CH3CH(CH3)C(CH3)CH3(ads) → CH3C(CH3)C(CH3)CH3(ads) + H(ads) on the Ru(0001) surface by RPBE//rev-vdW-DF2 (remark: not checked against measurements) → reaction energy (each species adsorbed separately) -0.29 eV
the reaction CH2NH2* → CH2* + NH2* on Mo(110) by rev-vdW-DF2 (remark: not checked against measurements) → reaction energy (each species adsorbed separately) -0.90 eV